ReB2-type RuB2, (10-10) surface plane, 7.5 Å thick
functional: r2SCAN meta-GGA
avg. NN distance rNN: 1.903 Å
vertical distance between the film's topmost and bottommost nuclei: 5.642 Å
shortest interatomic distance d_min: 1.738 Å

RuIr in P-6m2, (11-20) surface plane, 4.1 Å thick
functional: r2SCAN meta-GGA
avg. NN distance rNN: 2.463 Å
vertical distance between the film's topmost and bottommost nuclei: 2.516 Å
shortest interatomic distance d_min: 2.426 Å

SrAg2In5, (010)-cut slab, around 12 Å in thickness, indices relative to the ordered structure's axes, outermost In exchanged for Tl
functional: GGA-PBEsol
avg. NN distance rNN: 2.888 Å
thickness between the outermost atoms: 11.78 Å
shortest interatomic distance between a substituted site and the remainder of the film: 3.015 Å

Ir4Zn5, (110)-cut slab, around 11 Å thick, {100} surface in the parent cubic setting, substitutional Cd on the outermost Zn sites
functional: GGA-PBEsol
avg. NN distance rNN: 2.610 Å
thickness between the outermost atoms: 10.51 Å
shortest interatomic distance between a substituted site and the remainder of the film: 2.814 Å